Simulation summary

Q: What does PBEsol on HSE06 bands + SOC give for rock-salt BaTe in Fm-3m (+2% biaxial strain in the (001) plane)?
A: The orientation-averaged electron mobility at room temperature is 48.55 cm²/Vs, the mean μ_e in the strained plane at room temperature is 47.38 cm²/Vs and the electron mobility μ_e normal to the strain plane at room temperature is 50.90 cm²/Vs.

Q: What does PBEsol on HSE06 bands + SOC give for Mg2Si in Fm-3m (uniaxial strain ∥ [110]: -0.75%)?
A: The orientation-averaged electron mobility at room temperature is 524.9 cm²/Vs, the electron mobility μ_e in the loading direction at room temperature is 463.8 cm²/Vs, the mean electron mobility transverse to the applied stress at room temperature is 555.4 cm²/Vs, the one-third of the trace of the hole mobility tensor at room temperature is 185.6 cm²/Vs and the hole mobility along the stress direction at room temperature is 313.3 cm²/Vs.
In experiments on unstrained Mg2Si (antifluorite, Fm-3m), the electron mobility is 400 cm²/(V s) and the hole mobility is 70 cm²/(V s) (298 K).

Q: What does PBEsol on HSE06 bands + SOC give for antifluorite Li2S in Fm-3m?
A: The orientation-averaged electron mobility at room temperature is 130.8 cm²/Vs.

Task: estimate the PBEsol on HSE06 bands + SOC result for zinc blende ZnO (at p = 9 GPa).
Answer: orientation-averaged electron mobility at room temperature 232.1 cm²/Vs
Experiment gives ZnO (wurtzite, P63mc) at ambient pressure an electron mobility of 200 cm²/(V s) (bulk).